We ran harmonic transition-state theory on rev-vdW-DF2 on SiClN(CH$_3$)$_2$* → SiN(CH$_3$)$_2$* + Cl* on the Si-terminated C54-TiSi$_2$(111) surface (remark: this method missed its lab check on barriers) and found that its log10 of the rate constant of the forward reaction in s⁻¹ at 200 °C is 7.7, its log10 of the rate constant of the forward reaction in s⁻¹ at 300 °C is 8.8, its log10 of the rate constant of the forward reaction in s⁻¹ at 400 °C is 9.5 and its log10 k$_b$ (s⁻¹ per site, unit coverages) at 300 °C is 10.5. When the aqueous species In(C$_3$H$_4$N$_2$)(H$_2$O)$_5$³⁺ (octahedral, singlet, ligand bound by 1 ring N, protonated at ring N; ligand, in any protonation state: imidazole) is calculated with ωB97M-V/SMD//B3LYP-D4 with no outer waters, the In-N(ring) bond order (Wiberg) is 0.45 and the WBI for the In–O$_{water}$ bond is 0.31. When an O atom (bonded to 1 In and 3 Zn; 3.42 Å from the defect) at interstitial H (charge -1; as H on metal; nearest metals In at 1.9 Å, In at 2.0 Å, Zn at 3.1 Å, Zn at 3.3 Å and Zn at 3.5 Å) in non-crystalline In–Ga–Zn oxide with [In]:[Ga]:[Zn] = 2:1:2 is calculated with HSE06 on r2SCAN geometries (remark: such values missed their lab check; a learned potential made the glass; usually not the lowest form at this charge; includes a lasting rearrangement of the glass), the ¹⁷O quadrupole coupling C_Q (eQV_zz/h) is -2.68 MHz. When the etch step (*Ge)SiH3 → *GeH + SiH2(g) (SiH2 leaving; once the site has reacted with 2 H2) on H-terminated Si$_{0.5}$Ge$_{0.5}$(100)-(2×1) with one H per dimer atom (site: Si, initial bonds (Å): H 1.48, H 1.48, H 1.49, Ge 2.39, bonds broken: 1.48 and 2.39 Å, cell area: 1.22 nm²) is calculated with rev-vdW-DF2//r2SCAN+rVV10 (remark: r2SCAN+rVV10 missed its lab check on barriers; a lower path may exist; may include the relief of strain in an etched pit; no saddle was found; one random arrangement of the alloy), the forward barrier height ΔE‡ is 2.77 eV.